Calculations on VMoF6 (R-3, No. 148) with r2SCAN+U yield a volume of 13.2 Å³ per atom.